DFT results

a free-standing (100) film of 8 cation layers cut from rock salt (Fm-3m) GaN, bare; one-shot HSE06 on r2SCAN+rVV10 orbitals and geometries (remark: not checked against measurements); surface energy (mean of both faces) 1.02 J/m²; energy relative to the bulk wurtzite (P63mc) phase 1113.8 meV per cation; energy of the crystal that it was cut from relative to the bulk wurtzite (P63mc) phase 971.7 meV per cation
SiN(C(CH3)(NCH(CH3)2))(CH(CH3)2) adsorbed on Co/Si-terminated CoSi(100); RPBE//rev-vdW-DF2 (remark: the same calculation in rev-vdW-DF2 missed its lab check); formation energy (against CH4(g), NH3(g), SiH4(g) and H2(g)) 8.22 eV
Ti-substituted ZrO2 with the tetragonal P42/nmc structure and an Ti cation fraction of 6.25%, in-plane lattice fixed to the polar phase's (001) plane at 0% biaxial strain, most stable orientation of this phase, one Zr30Ti2O64 special quasirandom structure; r2SCAN+rVV10 (remark: this method missed its lab check); energy relative to the polar Pca21 film 20.4 meV per formula unit
gas-phase BH2⁺ production via e⁻ + BH2(NH2) → BH2⁺ + NH2 + 2e⁻; CCSD(T)//ωB97X-D3(BJ) (remark: not checked against measurements); thermochemical threshold energy at 0 K 14.22 eV
amorphous In-Ga-Zn oxide (In:Ga:Zn = 1:3:2), Ga atom (bonded to 5 O; 3.86 Å from the defect) at interstitial H (charge -1; as a hydroxyl; nearest metals Zn at 2.4 Å, Zn at 2.5 Å, Zn at 2.8 Å, In at 2.9 Å and Ga at 2.9 Å); r²SCAN (remark: such values missed their lab check; a learned potential made the glass; metals trap two of the electrons, and in HSE06 such forms are almost never as stable as charge +1); quadrupole coupling C_Q of ⁷¹Ga -12.8 MHz; field-gradient asymmetry η 0.54
gaseous Ir(MeCp)2, name: bis(methylcyclopentadienyl)iridium; r2SCAN-D4//ωB97X-D3(BJ) (remark: not checked against measurements); vertical ionization energy 4.41 eV; adiabatic ionization energy 3.91 eV; adiabatic electron affinity 0.45 eV; anion vertical detachment energy 1.19 eV
w-aluminum nitride, C_{i} center, charge +1, spin 1/2, about Cs symmetry, nucleus: C with 1 N at 1.24 Å and 2 Al at 1.95 to 1.96 Å, part of the defect, 1.24 Å from the atom with the most spin; HSE; isotropic ¹³C hyperfine coupling a -17.8 MHz; axial ¹³C hyperfine coupling b (A∥ = a + 2b) 33.9 MHz; net spin on the atom (in its Voronoi cell) 0.272 electrons; net s spin on the atom (in its PAW sphere) 0.003 electrons; net p spin on the atom (in its PAW sphere) 0.151 electrons
amorphous Si3N4 surface bearing 4.3 fluorine atoms and 4.3 NH groups per square nanometer, etch step (*N)SiF3 + HF(g) + HF(g) → *NH + HF(g) + SiF4(g) (HF breaking the last Si-N back bond, with a second HF as the proton's relay; once the site has reacted with 2 HF), initial d(Si-F) = 1.57, 1.57, 1.58 Å and d(Si-N) = 1.68 Å at the reacting Si, 1.68 Å bond broken, cell area 1.16 nm²; HSE06-D3(BJ)//r2SCAN+rVV10 (remark: not checked against measurements; a lower adsorbed state, with the proton already passed, may exist; one patch of a glass that a learned potential made; one site of one small amorphous model; the reference surface relaxed to a lower form; the surface is metastable, as it has a lower form); co-adsorption energy of both molecules before reaction (negative if bound) -0.92 eV
cubic boron arsenide, Fe_{B} center, RTA solution at 300 K, charge-neutral centers with 1 unpaired electron, N_def = 1×10^20 cm^-3; r2SCAN + T-matrix and Boltzmann transport (remark: this method missed its lab check; leaves out scattering by the defect's spin or reorientation; rough, as its spin state depends on the k-points); phonon frequency (below which 50% of the heat is carried) 5.4 THz; phonon mean free path (below which 50% of the heat is carried) 71 nm
entrance-channel complex of the gas-phase C6H5NH2 + Si(OCH3)(OSiH3)3 → CH3OH + Si(OSiH3)3(NHC6H5) reaction, singlet; second reactant: a molecular model of a methoxy group; surface modeled: silica; r2SCAN-D4//ωB97X-D3(BJ) (remark: not checked against measurements); enthalpy at 298 K relative to the separated reactants -27.3 kJ/mol
RuAl grain boundary (CsCl prototype, asymmetric tilt, rotation axis [110], rotation angle 70.5°, GB planes (0 0 1)/(-2 2 1)); PBEsol + Landauer transport (remark: the same calculation in r2SCAN missed its lab check on pure metals' clean boundaries; without spin, though a magnetic state lies lower); specific resistance 1.67 fΩ m²; mean electron reflection probability (incident from the (0 0 1) grain) 67.8 %; mean electron reflection probability (incident from the (-2 2 1) grain) 70.0 %; Landauer conductance per area 0.4125 ×10¹⁵ S/m²
underdense amorphous InGaZnO4 of density 5.53 g/cm³, In atom (bonded to 4 O and 1 H; to 5 O without the defect; 1.97 Å from the defect) at an O vacancy holding one H (charge +1; as H on metal; the missing O was bonded to 4 In; nearest metals In at 2.2 Å, In at 2.3 Å, In at 2.5 Å, In at 2.5 Å and Ga at 3.5 Å); r²SCAN (remark: not checked against measurements; a learned potential made the glass; without the cell's charged background, about 0.2 eV higher per unit of positive charge; with the core hole its sign may differ); initial-state In 1s binding-energy shift (relative to its element's mean in the defect-free film) 0.86 eV; initial-state In 1s binding-energy shift (relative to the same atom without the defect) 0.43 eV
zb-Al0.75Sc0.25N:Hf with Hf on 18.8% of cation sites and compensating cation vacancies on 6.25%, zero external stress, random alloy modelled by one Al24Sc12Hf9N48 SQS; r2SCAN+rVV10; volume per cation site 24.32 Å³
acidic B–O hydrolysis by H3O⁺(aq) in borosilicate glass modeled as the B(OH)2–OSi(OH)3 cluster, associative attack at 1 molar etchant, with 3 more water molecules included explicitly; ωB97M-V/C-PCM//B3LYP-D4 (remark: this method missed its lab check; the change with temperature is unreliable; probably too high, as the hydronium must stay beside the bond); log10 of the Eyring rate per bond in s⁻¹ (80 °C, 1 mol/L of etchant) -0.4; log10 of the Eyring rate per bond in s⁻¹ (160 °C, 1 mol/L of etchant) 0.1
H interstitial at SiO2/polar GaN interfaces, 2.2 Å into the GaN from interface 2, the N face, (000-1), of GaN against SiO2, bonded to 1 N at charge +1, bonded to 3 Ga at charge -1, Fermi level at the VBM of GaN, against H2 molecules; HSE (remark: one site in one model; not checked against measurements); formation energy (charge +1) -1.53 eV; formation energy (charge 0) 2.90 eV; formation energy (charge -1) 4.58 eV
gaseous Ru(acac)(cod), name: (acetylacetonato)(1,5-cyclooctadiene)ruthenium; ωB97M-V//ωB97X-D3(BJ); Ru 4d share of the extra electron's orbital in the relaxed anion 86 %; Ru 5s share of the extra electron's orbital in the relaxed anion 7 %; root-mean-square radius of the extra electron's orbital in the relaxed anion 1.3 Å
net deposition reaction Ni(CO)4 (g) + 2 SiH3CH3 (g) -> NiSi2 (s) + 4 CO (g) + 2 H2 (g) + 2 CH4 (g); RPBE//rev-vdW-DF2 (remark: this method missed its lab check, putting depositions too far uphill); electronic reaction energy 1.05 eV; reaction free energy with each gas at 1 bar (200 °C) -1.95 eV; reaction free energy with each gas at 1 bar (300 °C) -2.54 eV; reaction free energy with each gas at 1 bar (400 °C) -3.13 eV
alpha-germanium telluride, Au_{Ge} center, chemical potentials referenced to the elemental phases; rev-vdW-DF2 with HSE06 band edges (remark: not checked against measurements); formation energy with Fermi level in mid gap 0.31 eV; most stable charge with Fermi level in mid gap -1 e
clean InP(110) surface, C atom (bonded to H and 2 C) of intact adsorbed acetylacetone (enol), coverage 0.68 × 10¹⁴ cm⁻²; HSE06 ΔSCF on r2SCAN+rVV10 geometries (remark: not checked against measurements; less sure, as electrons probably drifted into a level that the hole pulls down); core-level C 1s binding-energy shift (relative to C bonded to H and 2 C in gaseous Hacac) -0.17 eV
solid Pd(C9H12F6NO2)2 (C9H12F6NO2 has SMILES COCCN=C(C)CC([O-])(C(F)(F)F)C(F)(F)F), molecular solid, P-1, 1 f.u. per primitive cell; rev-vdW-DF2; mean Pd-O bond length 2.024 Å; mean Pd-N bond length 2.039 Å; shortest intermolecular F-H contact 2.43 Å; shortest intermolecular H-H contact 2.26 Å; shortest intermolecular C-C contact 3.41 Å; shortest intermolecular Pd-C contact 4.02 Å
surface reaction Al(CH3CH(CH2)CH3)F2(ads) → Al(CH3CH(CH2)CH3)F(ads) + F(ads) on CoAl(110) with Al/Co termination; r2SCAN+rVV10//rev-vdW-DF2 (remark: the same calculation in rev-vdW-DF2 missed its lab check; the slab's lower magnetic state isn't used; the top lies below the separated reactants or products); activation barrier from the adsorbed reactant 0.53 eV; energy of the transition state relative to the gas-phase reactant -1.53 eV
gas-phase reaction Pt(vtms)(CO)3 → Pt(CO)3 + SiMe3(vinyl), vtms: vinyltrimethylsilane; ωB97M-V//PBE0-D3(BJ) (remark: not checked against measurements); bond dissociation enthalpy at 298 K 38.3 kJ/mol; Gibbs energy of reaction at 298 K and 1 bar -13 kJ/mol; Gibbs energy of reaction at 500 K and 1 bar -51 kJ/mol; Gibbs energy of reaction at 700 K and 1 bar -88 kJ/mol
Fe (single atom) / free-standing pristine 1L 1T-TiS2; HSE06+rVV10 on r2SCAN+rVV10 geometries (remark: not checked against measurements); barrier to pass through the sheet from where it lands 1.77 eV
MoO2Br2* + BH2* → MoO2Br* + BH2Br* on Mo(111); harmonic transition-state theory on RPBE//rev-vdW-DF2 (remark: only an estimate, as no saddle converged; a reactant or product has no intact minimum); log10 of the forward rate constant in s⁻¹ (200 °C, per site at unit coverages) -2.7; log10 of the forward rate constant in s⁻¹ (300 °C, per site at unit coverages) 0.0; log10 of the forward rate constant in s⁻¹ (400 °C, per site at unit coverages) 1.9
hydroxylated monoclinic HfO2(-111) surface (2.3 terminal OH/nm², 2.3 bridging OH/nm²), N atom (bonded to H and 2 C; donating an H bond to O) of intact adsorbed pyrrole, coverage 0.76 × 10¹⁴ cm⁻²; r2SCAN ΔSCF on r2SCAN+rVV10 geometries (remark: its lab check passed, but had no case like this); core-level N 1s binding energy (from the vacuum level of the adsorbate-free surface, calibrated to one measured line) 405.13 eV
a free-standing (211) film of 5 cation layers cut from antipolar orthorhombic (Pbca) ZrO2, indexed on a 10.1 × 5.3 × 5.1 Å cell, with 4 H2O taken up on each face per 91 Å² cell; one-shot HSE06 on r2SCAN+rVV10 orbitals and geometries (remark: not checked against measurements; sensitive to the arrangement of H); change in ionisation energy from the bare film (from the bulk band edge, mean of both faces) -1.00 eV
layer-ordered wurtzite AlN with In on 8.33% of cation sites, filling one basal plane after the next adjacent one, no applied stress or strain, modeled with an Al44In4N48 cell; GGA-PBEsol; static permittivity perpendicular to c (at fixed strain) 8.62; static permittivity along c (at fixed strain) 10.06
aqueous reaction H3PO4 + H6O9Si3 (SMILES O[Si]1(O)O[Si](O)(O)O[Si](O)(O)O1) → Si(OH)2(OP(O)(OH)2)(OSi(OH)2(OSi(OH)3)), undissociated solutes at 1 mol L⁻¹ in pure water, no explicit solvent molecules; r2SCAN-D4/SMD//B3LYP-D4 (remark: checked against only a few measurements); Gibbs energy of reaction at 25 °C -1.2 kJ/mol
Os (osmium) in P63/mmc, free-standing 2.12 nm diameter [2-1-10] nanowire, 69 atoms per unit cell, T = 300 K, transport along the wire axis; RPBE on rescaled r2SCAN geometries (remark: not checked against measurements; the k-mesh may miscount a channel); ballistic conductance 55.1 G₀; ballistic conductance per cross-sectional area 1.19 ×10¹⁵ S/m²; ratio to the bulk's ballistic conductance per area 1.02; ratio to the bulk's conductivity (at the same constant relaxation time) 0.736
amorphous SiO2 with one OH group to six Si (modelled as Si36O75H6), reaction Si-O + HCl → Si-Cl + H-O of one molecule with one Si-O bond, mean over 3 typical bonds; PBE0-D3(BJ) on r2SCAN+rVV10 geometries (remark: barely checked against measurements; the glass is a bond-switching model; probably about 0.2 eV too low, to judge by coupled cluster on molecules; at some sites the attacked bond doesn't fully break; at some sites it includes a lasting rearrangement of the glass); transition-state energy (relative to the free gas and the empty glass) 1.70 eV
diamond cubic silicon, (C_{i}–H_{i}) defect complex, charge 0, spin 1/2, about C1 symmetry, nucleus: C with 1 H at 1.10 Å and 3 Si at 1.84 to 1.91 Å, part of the defect, 1.84 Å from the atom with the most spin; HSE; net spin on the atom (in its Voronoi cell) 0.018 electrons; net s spin on the atom (in its PAW sphere) 0.001 electrons; net p spin on the atom (in its PAW sphere) 0.007 electrons
amorphous Ta2O5 surface with an OH density of 4.7 nm⁻², reaction [C5H7O2]* + Ru(EtCp)2 → EtCp* + [C5H7O2]Ru(EtCp)* (Ru(EtCp)2 = bis(ethylcyclopentadienyl)ruthenium) at a full inhibitor layer of acetylacetone (enol) (bound by Hacac + OH* → C5H7O2* + H2O; 3.1 per nm²), less one molecule per cell,, surface cell area 1.27 nm², p = 10 Pa; transition-state theory on optB88-vdW//r2SCAN+rVV10 (remark: not checked against measurements; a lower path may exist; from a constrained structure, not a true saddle; one patch of a glass that a learned potential made; the constraint may raise the top; the slab has a lower form; with estimated vibrations); log10 of the rate constant of the reaction from the adsorbed state in s⁻¹ (250 °C) -29.1